Formula & Case & Functional & Remark & Result \\
\hline
pseudomorphic Co on Ir(111) & 1 monolayer & r2SCAN+rVV10 & - & workfunction 4.72 eV; d$_{min}$(first layer–Ir_sub) 2.54 Å; Bader charge per atom in the first layer 0.21 e; layer-resolved Hirshfeld spin moment per atom of the top layer, absolute value 2.09 μB; top-layer d-band center, ε$_{d}$ − E$_{F}$ -1.72 eV \\
Ir(acac)(CO)2 adsorbed on Ir(111) precovered with 5.6 CO per nm² & 1.61 nm² cell, acac: acetylacetonate & optB88-vdW//rev-vdW-DF2 & the same calculation in rev-vdW-DF2 missed its lab check on clean surfaces & adsorption energy (negative values indicate binding) -2.16 eV; change in adsorption energy relative to the clean surface (positive = weaker binding) 0.84 eV \\
Lu-substituted Ga$_{0.75}$Sc$_{0.25}$N in the rocksalt structure (Lu cation-site fraction 12.5%) & zero stress, one Ga$_{30}$Sc$_{12}$Lu$_{6}$N$_{48}$ special quasirandom structure (SQS) & r2SCAN+rVV10 & - & cell volume per cation 20.84 Å3 \\
bare AlN(10-10) & N atom (bonded to 3 H, and to Al of the surface; donating an H bond to N) of intact adsorbed NH3, coverage 1.08 per nm² & r2SCAN ΔSCF on r2SCAN+rVV10 geometries & not checked against measurements & N 1s chemical shift referenced to the nitrogen atom bonded to 3 H in the free NH$_{3}$ molecule 0.21 eV; N 1s initial-state shift vs. N bound to 3 H in NH$_{3}$(g) 2.30 eV; N 1s core-level shift minus its initial-state part, relative to N bonded to 3 H in gas-phase NH$_{3}$ -2.09 eV \\